[vdW-DF-cx] B3P2As [P3m1, trigonal], Va_{As}[0], 24-atom supercell (remark: doubtful: the moment doesn't fit the electron count, so bands are partly filled on this k-mesh): total magnetic moment per cell = 0.625 Bohr magnetons, largest atomic spin magnetic moment = 0.241 Bohr magnetons
[TASK] cubic CaSiO3 perovskite [Pm-3m], Co substituting for Ca, 25% Co: total magnetic moment per cell = 3 Bohr magnetons
[GGA-PBEsol] beta-lithium phosphate [Pmn2_1, orthorhombic], Br_{O} (site 3 of 3), on 1 of 16 sublattice sites: total magnetic moment per cell = 0.999 Bohr magnetons, largest atomic spin magnetic moment = 0.260 Bohr magnetons
[PBEsol+D3(BJ)] Rb2ZnGe [Cmcm, orthorhombic], Zn_{Ge}[0], 32-atom supercell (remark: doubtful: the moment doesn't fit the electron count, so bands are partly filled on this k-mesh): total magnetic moment per cell = 1.214 Bohr magnetons, largest atomic spin magnetic moment = 0.077 Bohr magnetons
[LDA] MgAl2Se4 [I-42m, tetragonal], As_{Se}, on 1 of 20 sublattice sites: total magnetic moment per cell = 0.998 Bohr magnetons, largest atomic spin magnetic moment = 0.289 Bohr magnetons
[r²SCAN] Ba2CaS3 [P-3m1, trigonal], P_{S} (next to 3 Ba and 3 Ca), on 1 of 12 sublattice sites: total magnetic moment per cell = 0.998 Bohr magnetons, largest atomic spin magnetic moment = 0.321 Bohr magnetons
[GGA-PBEsol] ordered In0.75Ga0.25N [P-4m2, tetragonal], N_{i}[0], 32-atom supercell (remark: doubtful: the moment doesn't fit the electron count, so bands are partly filled on this k-mesh): total magnetic moment per cell = 1.222 Bohr magnetons, largest atomic spin magnetic moment = 0.275 Bohr magnetons
[optB88-vdW] molybdenum(VI) oxide-II [P2_1/m, monoclinic], Y_{Mo}, on 1 of 8 sublattice sites: total magnetic moment per cell = 3 Bohr magnetons, largest atomic spin magnetic moment = 1.231 Bohr magnetons
[rVV10] HgC4N2H4Br2 [C2/m, monoclinic], Va_{N}[0], 26-atom supercell: total magnetic moment per cell = 1 Bohr magnetons, largest atomic spin magnetic moment = 0.105 Bohr magnetons
[r²SCAN] YSc3In2N6 [P-3m1], neutral In vacancy, 36-atom cell (remark: doubtful: the moment doesn't fit the electron count, so bands are partly filled on this k-mesh): total magnetic moment per cell = 1.938 Bohr magnetons, largest atomic spin magnetic moment = 0.401 Bohr magnetons
[PBEsol+U] Sc2VAlO6 [R3, rhombohedral], Zr_{V}, on 1 of 4 sublattice sites: total magnetic moment per cell = 7 Bohr magnetons, largest atomic spin magnetic moment = 2.089 Bohr magnetons
[HSEsol] MgTi2O4 [I4_1/amd, tetragonal], Fe_{Mg}, on 1 of 4 sublattice sites: total magnetic moment per cell = 3.998 Bohr magnetons, largest atomic spin magnetic moment = 3.501 Bohr magnetons
[HSE12s] cubic boron arsenide [F-43m, cubic], Pd_{B}, on 1 of 27 sublattice sites (remark: doubtful): total magnetic moment per cell = 0.250 Bohr magnetons, largest atomic spin magnetic moment = 0.043 Bohr magnetons
[GGA-PBEsol] columbite titanium dioxide, Cu_{Ti}, x_Cu = 12.5%: total magnetic moment per cell = 1 Bohr magnetons, largest atomic spin magnetic moment = 0.423 Bohr magnetons
[EV93] zinc-blende GaP [F-43m], Se substituting for Ga, 1 in 16: total magnetic moment per cell = 0.993 Bohr magnetons, largest atomic spin magnetic moment = 0.231 Bohr magnetons
[mBEEF] hexagonal tungsten disilicide, Er_{W}, on 1 of 9 sublattice sites (remark: doubtful): total magnetic moment per cell = 2.732 Bohr magnetons, largest atomic spin magnetic moment = 2.574 Bohr magnetons
[GGA-PBEsol] GdAlO3 perovskite [Pnma], Ni substituting for Al, 1 in 8: total magnetic moment per cell = 57 Bohr magnetons, largest atomic spin magnetic moment = 6.866 Bohr magnetons
[GGA-PBEsol] Sn5Si7 [Pmm2], neutral Si vacancy (site 3 of 7), 24-atom cell (remark: doubtful): total magnetic moment per cell = 0.266 Bohr magnetons, largest atomic spin magnetic moment = 0.027 Bohr magnetons
[r²SCAN] CuZn2AlS4 [I-42m, tetragonal], Ti_{Al}, on 1 of 5 sublattice sites: total magnetic moment per cell = 1 Bohr magnetons, largest atomic spin magnetic moment = 0.827 Bohr magnetons
[GGA-PBEsol] Na5PuO6 [C2/m, monoclinic], P_{O} (site 1 of 2), on 1 of 18 sublattice sites: total magnetic moment per cell = 4 Bohr magnetons, largest atomic spin magnetic moment = 1.172 Bohr magnetons
[GGA-PBEsol] Cu2CrGaO4 [C2/m], Mg substituting for Cu, 1 in 8 (remark: doubtful: the moment doesn't fit the electron count, so bands are partly filled on this k-mesh): total magnetic moment per cell = 0.882 Bohr magnetons, largest atomic spin magnetic moment = 2.463 Bohr magnetons
[GGA-PBEsol] hexagonal perovskite Ba5Nb4O15, Ga_{Nb} (3-fold site), on 1 of 4 sublattice sites: total magnetic moment per cell = 2 Bohr magnetons, largest atomic spin magnetic moment = 0.576 Bohr magnetons
[r²SCAN] MgFePO5 [P1, triclinic], Va_{Fe}[0], 32-atom supercell: total magnetic moment per cell = 4 Bohr magnetons, largest atomic spin magnetic moment = 3.128 Bohr magnetons
[MVS] CuAsSe2 [Pnma, orthorhombic], Mn_{Cu}, x_Mn = 25% (remark: doubtful: the moment doesn't fit the electron count, so bands are partly filled on this k-mesh): total magnetic moment per cell = 4.565 Bohr magnetons, largest atomic spin magnetic moment = 4.305 Bohr magnetons
[optB88-vdW] Na4FeO3 [Cc], neutral Na vacancy (site 1 of 4), 32-atom cell: total magnetic moment per cell = 15 Bohr magnetons, largest atomic spin magnetic moment = 3.279 Bohr magnetons
[r²SCAN] tetragonal SrTiO3 [I4/mcm], Ru substituting for Sr, 1 in 8: total magnetic moment per cell = 4 Bohr magnetons, largest atomic spin magnetic moment = 3.029 Bohr magnetons
[r²SCAN] Ba3ZrTi2O9 [Amm2], H substituting for O (next to 1 Ti), 1 in 18 (remark: doubtful: the moment doesn't fit the electron count, so bands are partly filled on this k-mesh): total magnetic moment per cell = 0.872 Bohr magnetons, largest atomic spin magnetic moment = 0.305 Bohr magnetons
[r²SCAN] Ni2GeO4 [Fd-3m], Mn substituting for Ge, 1 in 8: total magnetic moment per cell = 35 Bohr magnetons
[r²SCAN+rVV10] BaRhBiO6 [P312], neutral Bi interstitial, 27-atom cell: total magnetic moment per cell = 1 Bohr magnetons, largest atomic spin magnetic moment = 0.202 Bohr magnetons
[r²SCAN] Sr6TiO8 [Fm-3m, cubic], Sc_{Sr}, on 1 of 12 sublattice sites (remark: doubtful): total magnetic moment per cell = 1 Bohr magnetons
[r²SCAN+rVV10] SO3 [P21/c], Cu substituting for S, 1 in 8: total magnetic moment per cell = 3 Bohr magnetons, largest atomic spin magnetic moment = 1.134 Bohr magnetons
[LDA] Cs2SeF4Cl2 [I4/m], O substituting for Cl, 1 in 8: total magnetic moment per cell = 1 Bohr magnetons, largest atomic spin magnetic moment = 0.359 Bohr magnetons